Relaxed structures from a DFT study of Zn on Al's site at the Sb core of the 30° Shockley partial in AlSb (F-43m)

They can include metastable forms and reference structures, such as a clean host or a free molecule. Learned potentials proposed many of the starting structures, and made any amorphous part.

The defect in the dipole's cell (Al287Sb288Zn, charge -1), relaxed in r2SCAN:
576
Lattice="23.3494 -21.4254 1.0394 22.1577 21.4254 -0.9375 0 0 17.4789" pbc="T T T"
Sb 13.61 10.25 -0.403
Al 16.152 11.131 -0.265
Al 31.294 11.143 -0.327
Sb 18.725 6.679 -0.216
Sb 26.308 6.669 -0.179
Al 21.253 7.56 -0.178
Al 28.823 7.555 -0.237
Sb 21.227 10.235 -0.191
Sb 28.79 10.227 -0.24
Al 23.752 11.122 -0.184
Sb 16.182 13.814 -0.235
Al 18.722 14.699 -0.156
Al 26.273 14.688 -0.176
Al 26.381 3.996 -0.119
Sb 23.754 13.797 -0.144
Sb 18.791 17.376 -0.062
Sb 26.3 17.363 -0.091
Al 23.995 0.433 0.038
Al 21.331 18.283 -0.034
Sb 14.095 -0.489 0.102
Al 16.539 0.437 0.052
Al 14.149 -3.14 0.308
Al 29.269 -3.116 0.252
Sb 31.911 -7.558 0.42
Sb 34.464 -3.906 0.416
Al 11.686 -6.853 0.503
Al 34.444 -6.611 0.522
Sb 11.718 -4.229 0.51
Sb 9.138 -7.629 0.645
Al 6.646 -3.149 0.776
Al 37.026 -3.063 0.911
Sb 6.684 -0.459 0.947
Al 4.244 0.485 1.053
Sb 44.9 -0.461 1.169
Al 42.401 0.448 1.234
Sb 4.61 3.142 1.322
Sb 37.194 -0.403 1.367
Al 7.184 4.006 1.388
Sb 7.239 6.689 1.495
Al 37.578 4.082 1.617
Sb 37.62 6.743 1.657
Al 9.792 7.55 1.696
Sb 12.435 3.06 1.807
Sb 35.071 3.261 1.81
Al 32.586 7.621 1.806
Sb 32.568 10.28 1.833
Al 12.343 11.173 1.757
Al 14.959 3.992 1.936
Sb 14.907 6.676 1.86
Sb 30.093 6.679 1.939
Sb 17.427 10.243 1.933
Sb 10.433 -0.669 1.99
Al 30.157 4.004 2.004
Sb 22.524 6.67 2.015
Al 17.441 7.563 1.955
Al 25.044 7.555 2.007
Sb 25.012 10.229 1.997
Al 19.96 11.127 1.992
Al 27.53 11.114 1.954
Sb 19.977 13.805 2.032
Sb 27.522 13.785 1.99
Sb 32.741 -0.45 2.119
Sb 20.07 3.112 2.061
Sb 27.651 3.108 2.069
Al 22.591 3.996 2.078
Al 22.505 14.697 2.051
Sb 22.559 17.374 2.145
Al 25.084 18.281 2.121
Sb 25.302 -0.458 2.217
Al 12.834 0.426 2.229
Al 20.235 0.443 2.244
Al 27.811 0.436 2.18
Sb 17.734 -0.451 2.289
Sb 20.401 -18.297 2.396
Al 22.922 -17.391 2.359
Sb 22.993 -14.715 2.441
Al 22.989 -6.687 2.447
Sb 22.927 -4.014 2.373
Al 17.874 -3.121 2.405
Al 25.448 -3.129 2.379
Al 17.973 -13.804 2.506
Al 25.522 -13.825 2.451
Sb 17.977 -11.134 2.533
Sb 25.547 -11.146 2.482
Al 28.08 -10.261 2.529
Al 20.493 -10.247 2.483
Sb 20.47 -7.575 2.464
Sb 28.072 -7.582 2.499
Sb 15.378 -4.038 2.5
Sb 30.564 -4.008 2.479
Al 33.09 -3.074 2.531
Al 15.423 -6.706 2.553
Al 30.605 -6.686 2.58
Al 10.405 -3.274 2.62
Al 35.055 0.721 2.619
Sb 33.164 -11.176 2.688
Al 12.936 -10.285 2.677
Sb 12.921 -7.624 2.712
Sb 35.715 -7.553 2.739
Al 7.876 -6.753 2.844
Sb 7.89 -4.092 2.909
Al 38.265 -6.699 2.979
Al 8.17 0.448 3.004
Sb 38.325 -4.02 3.07
Al 40.888 -3.142 3.171
Sb 3.074 -0.461 3.246
Al 0.585 0.458 3.306
Sb 41.151 -0.472 3.4
Al 38.654 0.402 3.504
Sb 8.502 3.079 3.561
Sb 38.802 3.103 3.751
Al 11.086 3.902 3.926
Sb 11.074 6.612 3.91
Al 36.366 7.612 3.862
Al 33.868 4.181 4.006
Sb 33.828 6.819 3.997
Al 13.608 7.548 4.022
Sb 13.61 10.247 3.968
Al 31.31 11.141 4.039
Al 28.832 7.568 4.129
Sb 28.797 10.239 4.128
Al 16.149 11.135 4.107
Sb 16.172 13.82 4.139
Sb 16.251 3.108 4.168
Sb 31.425 3.108 4.176
Al 18.784 3.995 4.229
Al 26.383 3.998 4.247
Sb 18.721 6.672 4.156
Sb 26.318 6.672 4.188
Al 21.25 7.557 4.193
Sb 21.229 10.235 4.178
Al 23.755 11.125 4.185
Sb 23.767 13.803 4.223
Al 18.713 14.699 4.22
Al 26.289 14.697 4.192
Al 31.52 0.413 4.329
Sb 23.873 3.108 4.272
Sb 18.771 17.376 4.321
Sb 26.344 17.377 4.274
Al 21.308 18.281 4.343
Sb 21.54 -0.454 4.415
Sb 29.02 -0.459 4.41
Al 16.404 0.442 4.439
Al 24.041 0.438 4.395
Sb 24.165 -18.289 4.54
Al 19.146 -17.399 4.598
Al 26.704 -17.387 4.553
Sb 26.781 -14.709 4.641
Al 21.732 -13.823 4.634
Sb 24.258 -7.58 4.641
Sb 19.152 -4.02 4.584
Sb 26.73 -4.022 4.587
Al 21.66 -3.125 4.551
Al 29.254 -3.121 4.629
Sb 13.875 -0.472 4.556
Sb 19.214 -14.719 4.674
Al 29.323 -13.826 4.708
Sb 21.75 -11.145 4.665
Sb 29.359 -11.141 4.728
Al 16.721 -10.255 4.731
Al 24.275 -10.255 4.662
Sb 16.7 -7.589 4.72
Al 19.209 -6.691 4.653
Al 26.787 -6.696 4.67
Al 14.102 -3.14 4.672
Sb 14.214 -11.158 4.829
Al 31.9 -10.25 4.847
Sb 31.915 -7.554 4.79
Sb 34.483 -3.904 4.78
Al 11.629 -6.691 4.88
Al 34.451 -6.61 4.888
Sb 11.592 -3.998 4.895
Sb 9.132 -7.617 5.014
Al 6.714 -3.155 5.139
Sb 6.976 -0.472 5.248
Al 35.115 0.72 5.234
Al 37.066 -3.096 5.259
Al 4.449 0.453 5.38
Sb 44.818 -0.461 5.567
Al 42.321 0.45 5.642
Sb 37.43 -0.47 5.716
Sb 4.641 3.127 5.68
Al 7.202 3.999 5.743
Sb 7.25 6.684 5.852
Al 37.605 4.084 5.957
Sb 37.628 6.745 6.027
Sb 35.116 3.237 6.135
Al 9.799 7.545 6.06
Al 12.343 11.174 6.127
Sb 12.397 3.045 6.212
Sb 14.896 6.66 6.237
Al 32.579 7.631 6.209
Sb 32.566 10.288 6.217
Al 14.945 3.973 6.325
Al 30.146 4.009 6.342
Sb 30.087 6.684 6.309
Al 17.435 7.554 6.326
Sb 17.425 10.236 6.3
Al 27.53 11.111 6.325
Sb 20.08 3.113 6.431
Sb 27.643 3.109 6.439
Al 22.6 3.997 6.447
Sb 22.527 6.671 6.383
Al 25.048 7.555 6.373
Sb 25.012 10.228 6.366
Al 19.96 11.122 6.36
Sb 19.981 13.8 6.397
Sb 27.518 13.781 6.366
Al 22.51 14.697 6.416
Sb 32.96 -0.389 6.472
Sb 22.57 17.374 6.502
Al 25.095 18.287 6.475
Sb 17.762 -0.457 6.589
Sb 25.273 -0.462 6.61
Al 20.259 0.444 6.573
Al 27.771 0.436 6.581
Al 22.909 -17.389 6.734
Sb 20.384 -18.295 6.771
Sb 22.986 -14.713 6.814
Al 25.515 -13.815 6.824
Sb 20.47 -7.576 6.842
Al 22.989 -6.69 6.822
Sb 15.381 -4.04 6.84
Sb 22.926 -4.017 6.751
Sb 30.589 -3.985 6.843
Al 17.88 -3.128 6.757
Al 25.445 -3.131 6.754
Al 12.672 0.424 6.798
Al 17.979 -13.803 6.874
Sb 17.98 -11.135 6.909
Sb 25.547 -11.138 6.851
Al 28.082 -10.251 6.901
Al 20.495 -10.248 6.857
Sb 28.082 -7.571 6.869
Al 15.429 -6.711 6.905
Al 30.616 -6.668 6.947
Al 33.121 -3.039 6.889
Al 12.936 -10.289 7.013
Sb 12.926 -7.63 7.009
Sb 33.167 -11.181 7.054
Sb 35.711 -7.552 7.112
Al 7.871 -6.764 7.224
Al 10.38 -3.278 7.199
Sb 7.867 -4.104 7.317
Al 38.258 -6.695 7.361
Sb 38.305 -4.013 7.468
Sb 3.127 -0.453 7.536
Al 40.865 -3.132 7.554
Al 0.629 0.459 7.62
Al 8.008 0.483 7.563
Sb 10.376 -0.662 7.816
Sb 41.056 -0.455 7.824
Al 38.551 0.477 7.965
Sb 8.467 3.114 7.955
Sb 38.785 3.151 8.137
Al 36.363 7.619 8.23
Al 11.067 3.919 8.33
Al 33.867 4.059 8.349
Sb 11.065 6.623 8.286
Sb 13.61 10.249 8.337
Sb 33.853 6.73 8.356
Al 13.605 7.552 8.396
Al 31.295 11.143 8.412
Sb 16.274 3.111 8.541
Sb 31.39 3.136 8.534
Sb 18.728 6.682 8.526
Al 28.824 7.556 8.503
Sb 21.229 10.237 8.549
Sb 28.791 10.227 8.5
Al 16.153 11.13 8.475
Sb 16.182 13.813 8.504
Al 31.606 0.474 8.616
Sb 23.869 3.106 8.646
Al 18.796 4.008 8.597
Al 26.382 3.997 8.621
Sb 26.309 6.669 8.561
Al 21.257 7.562 8.562
Al 23.754 11.123 8.555
Sb 23.756 13.799 8.595
Al 18.722 14.698 8.584
Al 26.276 14.69 8.564
Sb 26.303 17.365 8.648
Sb 29.098 -0.448 8.745
Sb 18.791 17.375 8.677
Al 21.331 18.283 8.705
Sb 21.492 -0.453 8.795
Al 24 0.434 8.777
Al 16.574 0.452 8.784
Sb 24.177 -18.289 8.899
Al 26.716 -17.389 8.91
Al 21.645 -3.124 8.921
Sb 14.118 -0.487 8.868
Al 19.145 -17.393 8.978
Sb 19.213 -14.715 9.048
Sb 26.786 -14.712 9.001
Al 21.732 -13.82 9.008
Sb 21.755 -11.144 9.037
Al 24.279 -10.253 9.035
Sb 24.266 -7.577 9.012
Al 19.195 -6.687 9.024
Al 26.794 -6.69 9.039
Sb 19.134 -4.015 8.956
Sb 26.741 -4.014 8.955
Al 14.148 -3.168 9.041
Al 29.269 -3.115 8.992
Al 29.33 -13.836 9.072
Sb 29.36 -11.149 9.095
Al 16.709 -10.255 9.101
Sb 16.682 -7.585 9.092
Sb 14.191 -11.137 9.2
Al 31.899 -10.253 9.213
Sb 31.91 -7.557 9.158
Al 11.689 -6.862 9.245
Sb 34.464 -3.906 9.155
Al 34.443 -6.611 9.261
Sb 11.715 -4.234 9.256
Sb 9.138 -7.629 9.385
Al 6.65 -3.148 9.518
Al 37.025 -3.063 9.65
Sb 6.706 -0.456 9.683
Al 4.257 0.485 9.79
Sb 44.9 -0.461 9.909
Al 42.401 0.448 9.973
Sb 37.193 -0.403 10.107
Sb 4.614 3.143 10.061
Al 7.187 4.008 10.141
Sb 7.241 6.691 10.233
Al 37.578 4.082 10.357
Sb 37.62 6.743 10.397
Al 9.793 7.553 10.437
Sb 35.071 3.261 10.55
Al 32.586 7.622 10.546
Al 12.344 11.174 10.497
Sb 12.438 3.064 10.569
Sb 14.909 6.679 10.605
Sb 32.568 10.281 10.573
Sb 10.454 -0.665 10.742
Al 14.964 3.997 10.693
Al 30.157 4.004 10.744
Sb 30.094 6.68 10.679
Al 17.444 7.565 10.698
Al 25.045 7.557 10.747
Sb 17.428 10.245 10.673
Sb 25.013 10.23 10.736
Al 19.962 11.129 10.732
Al 27.532 11.116 10.694
Sb 27.524 13.787 10.73
Sb 20.073 3.114 10.806
Sb 27.652 3.109 10.809
Al 22.594 3.997 10.819
Sb 22.525 6.671 10.755
Sb 19.978 13.807 10.771
Al 22.506 14.698 10.791
Sb 32.74 -0.45 10.859
Al 27.811 0.436 10.92
Sb 22.561 17.375 10.884
Al 25.086 18.282 10.861
Sb 25.301 -0.458 10.959
Sb 17.735 -0.448 11.03
Al 12.854 0.434 11.012
Al 20.236 0.444 10.979
Sb 20.401 -18.297 11.136
Al 22.922 -17.391 11.099
Sb 22.928 -4.014 11.114
Al 17.874 -3.12 11.14
Al 25.448 -3.128 11.119
Sb 22.993 -14.715 11.182
Al 17.973 -13.804 11.247
Al 25.522 -13.824 11.192
Sb 25.547 -11.146 11.222
Al 20.494 -10.247 11.224
Sb 20.47 -7.574 11.206
Sb 28.072 -7.582 11.239
Al 22.989 -6.687 11.188
Sb 15.378 -4.035 11.24
Sb 30.564 -4.008 11.219
Sb 17.977 -11.134 11.274
Al 28.08 -10.26 11.269
Al 15.422 -6.704 11.288
Al 30.605 -6.686 11.319
Al 33.09 -3.074 11.271
Sb 33.164 -11.174 11.424
Al 12.936 -10.281 11.418
Al 10.41 -3.276 11.375
Al 35.055 0.722 11.359
Sb 12.921 -7.62 11.457
Sb 35.715 -7.552 11.478
Al 7.878 -6.752 11.586
Al 38.265 -6.699 11.718
Sb 7.892 -4.09 11.651
Sb 38.325 -4.019 11.809
Al 8.178 0.459 11.753
Al 40.888 -3.142 11.91
Sb 3.083 -0.461 11.982
Al 0.591 0.458 12.043
Sb 41.151 -0.472 12.139
Al 38.654 0.402 12.243
Sb 8.517 3.088 12.305
Sb 38.802 3.103 12.491
Sb 11.073 6.623 12.645
Al 36.366 7.614 12.602
Al 11.106 3.916 12.709
Al 33.868 4.181 12.746
Sb 33.828 6.82 12.737
Sb 13.612 10.252 12.707
Al 13.608 7.555 12.767
Al 16.15 11.138 12.847
Al 31.31 11.145 12.779
Sb 16.248 3.106 12.918
Sb 31.425 3.108 12.916
Sb 18.721 6.673 12.897
Sb 26.318 6.672 12.928
Al 21.25 7.558 12.933
Al 28.832 7.569 12.869
Sb 21.23 10.236 12.918
Sb 28.798 10.24 12.868
Al 23.755 11.125 12.925
Sb 16.173 13.823 12.879
Al 26.289 14.698 12.932
Sb 23.872 3.108 13.013
Al 18.777 3.995 12.971
Al 26.383 3.998 12.987
Sb 23.767 13.803 12.963
Al 18.714 14.701 12.959
Sb 26.345 17.377 13.014
Al 24.035 0.438 13.135
Al 31.519 0.413 13.069
Sb 18.772 17.377 13.06
Al 21.309 18.282 13.081
Sb 21.533 -0.453 13.156
Sb 29.019 -0.459 13.15
Al 16.376 0.432 13.172
Sb 24.166 -18.289 13.278
Al 19.146 -17.398 13.338
Al 26.706 -17.388 13.294
Sb 19.146 -4.016 13.325
Sb 26.729 -4.022 13.328
Al 21.655 -3.123 13.29
Sb 13.864 -0.449 13.329
Sb 19.214 -14.719 13.414
Sb 26.783 -14.71 13.38
Al 21.732 -13.822 13.375
Sb 21.75 -11.144 13.406
Al 24.275 -10.255 13.403
Sb 24.258 -7.579 13.382
Al 19.206 -6.686 13.392
Al 26.787 -6.696 13.41
Al 14.101 -3.1 13.403
Al 29.254 -3.121 13.369
Al 29.326 -13.827 13.45
Sb 29.36 -11.142 13.467
Al 16.72 -10.25 13.47
Sb 16.696 -7.583 13.46
Sb 31.916 -7.554 13.528
Sb 34.483 -3.904 13.519
Sb 14.214 -11.157 13.569
Al 31.901 -10.25 13.586
Al 11.627 -6.673 13.624
Al 34.451 -6.61 13.628
Sb 11.595 -3.98 13.653
Sb 9.134 -7.614 13.755
Al 6.715 -3.154 13.884
Al 37.066 -3.096 13.999
Sb 6.982 -0.473 13.992
Al 35.115 0.721 13.974
Al 4.456 0.453 14.119
Sb 44.82 -0.461 14.303
Al 42.323 0.451 14.38
Sb 4.643 3.127 14.419
Sb 37.43 -0.47 14.455
Al 7.206 3.993 14.488
Sb 7.253 6.681 14.591
Al 37.606 4.084 14.696
Sb 37.628 6.745 14.766
Al 9.802 7.548 14.799
Sb 12.39 3.011 14.938
Sb 35.116 3.237 14.874
Al 32.579 7.632 14.949
Al 12.343 11.176 14.867
Sb 14.899 6.663 14.975
Sb 30.087 6.685 15.048
Sb 17.427 10.239 15.04
Sb 32.566 10.289 14.957
Al 14.899 3.972 15.057
Al 30.146 4.009 15.081
Sb 22.526 6.67 15.123
Al 17.432 7.558 15.066
Al 25.046 7.553 15.112
Sb 25.01 10.226 15.105
Al 19.96 11.125 15.1
Al 27.528 11.109 15.064
Sb 19.982 13.802 15.137
Sb 27.516 13.778 15.106
Sb 32.96 -0.389 15.212
Sb 20.076 3.113 15.171
Sb 27.642 3.109 15.179
Al 22.595 3.996 15.187
Al 22.51 14.698 15.155
Sb 22.57 17.374 15.242
Al 25.095 18.287 15.215
Sb 17.747 -0.451 15.33
Sb 25.269 -0.462 15.349
Al 20.244 0.442 15.314
Al 27.768 0.436 15.321
Sb 20.384 -18.295 15.51
Al 22.909 -17.389 15.473
Sb 22.922 -4.016 15.49
Al 17.867 -3.12 15.496
Al 25.442 -3.131 15.493
Zn 12.663 0.434 15.541
Sb 22.987 -14.713 15.553
Al 17.979 -13.8 15.613
Al 25.516 -13.816 15.563
Sb 17.978 -11.131 15.648
Sb 25.548 -11.138 15.591
Al 28.083 -10.252 15.641
Al 20.494 -10.245 15.596
Sb 20.467 -7.573 15.581
Sb 28.082 -7.571 15.608
Al 15.424 -6.696 15.643
Al 22.986 -6.688 15.561
Sb 15.368 -4.028 15.576
Sb 30.589 -3.986 15.583
Al 33.122 -3.039 15.628
Sb 12.924 -7.625 15.748
Al 30.617 -6.67 15.687
Sb 33.167 -11.178 15.793
Al 12.935 -10.284 15.752
Sb 35.711 -7.551 15.851
Al 7.868 -6.763 15.963
Al 10.366 -3.234 15.956
Al 38.258 -6.694 16.1
Sb 7.867 -4.108 16.058
Sb 38.306 -4.012 16.208
Al 40.866 -3.132 16.294
Sb 3.126 -0.453 16.272
Al 8.021 0.457 16.32
Al 0.629 0.458 16.357
Sb 10.4 -0.629 16.554
Sb 41.057 -0.455 16.562
Al 38.552 0.477 16.704
Sb 8.467 3.101 16.695
Sb 38.786 3.151 16.876
Al 11.072 3.919 17.026
Sb 11.062 6.625 17.026
Al 36.362 7.62 16.968
Al 33.867 4.059 17.088
Sb 33.853 6.731 17.095
Al 13.601 7.553 17.129
Sb 16.261 3.102 17.265
Sb 31.39 3.136 17.274
Al 18.78 4.002 17.333
Al 31.605 0.473 17.355
Sb 23.867 3.105 17.385
Sb 21.486 -0.452 17.534
Sb 29.098 -0.449 17.484
Sb 24.176 -18.29 17.638
Al 26.716 -17.39 17.647
Al 19.146 -17.392 17.716
Sb 26.787 -14.712 17.739
Al 21.732 -13.82 17.747
Sb 19.128 -4.012 17.693
Sb 26.74 -4.014 17.693
Al 21.64 -3.123 17.66
Sb 19.213 -14.714 17.786
Al 29.332 -13.838 17.809
Sb 29.361 -11.15 17.834
Sb 21.755 -11.143 17.775
Al 24.278 -10.253 17.774
Al 16.707 -10.25 17.84
Sb 16.678 -7.579 17.83
Sb 24.265 -7.577 17.75
Al 19.192 -6.684 17.763
Al 26.793 -6.69 17.777
Sb 14.191 -11.136 17.937
Al 31.9 -10.255 17.954
